We ran binary-encounter-Bethe (BEB) theory on G0W0 levels//ωB97X-D3(BJ) on gaseous SiCl2(OiPr) (name: dichloro(isopropoxo)silicon) (remark: this method missed its lab check) and found that its peak total electron-impact ionization cross section is 19.7 Å².

When gaseous SiHClBr (name: bromochlorosilyl radical) is calculated with binary-encounter-Bethe (BEB) theory on G0W0 levels//ωB97X-D3(BJ) (remark: this method missed its lab check), the peak total electron-impact ionization cross section is 11.3 Å².

When gaseous SBr2 (name: sulfur dibromide) is calculated with binary-encounter-Bethe (BEB) theory on G0W0 levels//ωB97X-D3(BJ) (remark: this method missed its lab check), the peak total electron-impact ionization cross section is 12.3 Å².

We ran binary-encounter-Bethe (BEB) theory on G0W0 levels//ωB97X-D3(BJ) on gaseous As(SH)3 (name: tris(sulfanyl)arsine) (remark: this method missed its lab check) and found that its peak total electron-impact ionization cross section is 17.2 Å².